Calculated properties

Task: estimate the r2SCAN result for Ca2ZnAl6 [C2/m].
Answer: bulk resistivity at room temperature 17.7 μΩ·cm

Experiment gives Nb (Im-3m) a resistivity of 12.5 μΩ cm (273.15 K, high purity).
Q: What does PBEsol give for niobium [R-3m]?
A: The bulk resistivity at room temperature is 17.7 μΩ·cm.

Q: What does PBEsol give for L12 Pt3Ag [Pm-3m]?
A: The bulk resistivity at room temperature is 7.5 μΩ·cm.

Q: What does r2SCAN give for HfVB2 [Amm2]?
A: The bulk resistivity at room temperature is 16.4 μΩ·cm.

Task: estimate the r2SCAN result for Ti3NbRu4 [Pmmm].
Answer: bulk resistivity at room temperature 13.7 μΩ·cm

Task: estimate the PBEsol result for MgSc2In [Fm-3m].
Answer: bulk resistivity at room temperature 27.8 μΩ·cm

Q: What does r2SCAN give for Ti2CuAl8 [P4/mmm]?
A: The bulk resistivity at room temperature is 28.6 μΩ·cm.

Q: What does r2SCAN give for ScV2N2 [Immm]?
A: The bulk resistivity at room temperature is 24.0 μΩ·cm.

Task: estimate the PBEsol result for WPd4 [I4/m] (on the lattice of WNi4).
Answer: bulk resistivity at room temperature 9.1 μΩ·cm

Task: estimate the r2SCAN result for Pt5Ag3 [R-3m] (on the lattice of Pt5Pd3).
Answer: bulk resistivity at room temperature 6.6 μΩ·cm

Task: estimate the r2SCAN result for CaLa2InN [P4/mmm] (remark: doubtful).
Answer: bulk resistivity at room temperature 88.9 μΩ·cm

Q: What does PBEsol give for Ta2V2CN [P3m1] (on the lattice of Ta2Nb2CN)?
A: The bulk resistivity at room temperature is 34.9 μΩ·cm.

Task: estimate the r2SCAN result for YScNi4Ga2 [P-6m2].
Answer: bulk resistivity at room temperature 20.2 μΩ·cm

Q: What does r2SCAN give for Ta2ZrTiN4 [P3m1]?
A: The bulk resistivity at room temperature is 70.0 μΩ·cm.

Task: estimate the r2SCAN result for AgAl3 [C2/c].
Answer: bulk resistivity at room temperature 7.3 μΩ·cm

Task: estimate the PBEsol result for Ta2AgPt5 [P4/mmm].
Answer: bulk resistivity at room temperature 17.3 μΩ·cm

Q: What does PBEsol give for Sr3CaLi2 [P4/mmm]?
A: The bulk resistivity at room temperature is 20.5 μΩ·cm.

Task: estimate the r2SCAN result for ZnZr3Ti2 [P4/mmm] (remark: doubtful).
Answer: bulk resistivity at room temperature 136.4 μΩ·cm

Task: estimate the PBEsol result for Li2PdAl [F-43m] (on the lattice of Li2AgAl).
Answer: bulk resistivity at room temperature 9.1 μΩ·cm

Task: estimate the PBEsol result for Zr2CSn [R-3m].
Answer: bulk resistivity at room temperature 26.2 μΩ·cm

Q: What does r2SCAN give for Ti3MoIr2 [Cmmm]?
A: The bulk resistivity at room temperature is 18.7 μΩ·cm.

Q: What does PBEsol give for Ta2Mo2CN [Pm]?
A: The bulk resistivity at room temperature is 17.8 μΩ·cm.

Q: What does r2SCAN give for Zr4N3 [Cmmm]?
A: The bulk resistivity at room temperature is 29.8 μΩ·cm.

Task: estimate the PBEsol result for YB [Cmcm].
Answer: bulk resistivity at room temperature 20.6 μΩ·cm

Task: estimate the r2SCAN result for RhCu [P4mm].
Answer: bulk resistivity at room temperature 17.3 μΩ·cm

Q: What does PBEsol give for Ru2Ni [I4/mmm]?
A: The bulk resistivity at room temperature is 11.0 μΩ·cm.

Task: estimate the PBEsol result for TiP [R3m] (remark: doubtful).
Answer: bulk resistivity at room temperature 30.1 μΩ·cm

Q: What does PBEsol give for Au3In [Pm-3m]?
A: The bulk resistivity at room temperature is 12.6 μΩ·cm.

Q: What does r2SCAN give for Nb4CN3 [P2/m]?
A: The bulk resistivity at room temperature is 23.0 μΩ·cm.

Q: What does PBEsol give for VWRhPt [Pmmm]?
A: The bulk resistivity at room temperature is 9.9 μΩ·cm.

In the lab, NiGe (Pnma) shows a resistivity of 16 μΩ cm (film, germanide formed on Ge at 300-500 C).
Task: estimate the PBEsol result for orthorhombic nickel germanide [Pnma] (+1.5% uniaxial strain along [010]).
Answer: bulk resistivity at room temperature 10.2 μΩ·cm

Q: What does PBEsol give for CuAl3 [P2/c]?
A: The bulk resistivity at room temperature is 5.3 μΩ·cm.